{"formula": "HfZrO4", "sg": "Cmmm, #65", "case": "silver in an interstitial position (Ag_i)", "xc": "DFT-r2SCAN", "remark": "this charge state isn't settled", "distance from the Ag atom to its nearest neighbour, O (charge -4) [Å]": 2.22, "distance from the Ag atom to its nearest neighbour, O (charge -5) [Å]": 2.23}
{"formula": "MgZnO2", "sg": "Pmc21, #26", "case": "silver at the magnesium position (AgMg), atomically ordered alloy", "xc": "DFT-HSE06", "distance from the Ag atom to its nearest neighbour, O (charge +1) [Å]": 2.09, "displacement of the Ag atom from the lattice site (charge +1) [Å]": 0.15, "distance from the Ag atom to its nearest neighbour, O (charge 0) [Å]": 2.08, "displacement of the Ag atom from the lattice site (charge 0) [Å]": 0.27, "distance from the Ag atom to its nearest neighbour, O (charge -1) [Å]": 2.28, "displacement of the Ag atom from the lattice site (charge -1) [Å]": 0.19}
{"formula": "trigonal LiNbO3", "case": "silver in an interstitial position (Ag_i)", "xc": "DFT-r2SCAN", "remark": "the guest may have taken a host atom's site", "distance from the Ag atom to its nearest neighbour, O (charge +5) [Å]": 1.99, "distance from the Ag atom to its nearest neighbour, O (charge +4) [Å]": 2.03, "distance from the Ag atom to its nearest neighbour, O (charge +2) [Å]": 2.11, "distance from the Ag atom to its nearest neighbour, O (charge +1) [Å]": 2.16}